{"compound": "V_O near the a-Al₂O₃/a-SiO₂ interface", "system": "1.7 Å from interface 1 on the amorphous SiO₂ side", "method": "HSE06", "remark": "one site in one model; this method missed its lab check", "trap energy ET − EV for the +2/0 transition, with respect to the a-Al₂O₃ valence band [eV]": 2.71}